DFT results

an isolated pair of neutral Fe and I atoms, lowest electronic state found, spin-unrestricted; scalar-relativistic r2SCAN; difference between the numbers of majority- and minority-spin electrons at 0.3 Å: 1; difference between the numbers of majority- and minority-spin electrons at 0.35 Å: 5; difference between the numbers of majority- and minority-spin electrons at 0.4 Å: 1; difference between the numbers of majority- and minority-spin electrons at 0.45 Å: 1; difference between the numbers of majority- and minority-spin electrons at 0.5 Å: 1; difference between the numbers of majority- and minority-spin electrons at 0.6 Å: 1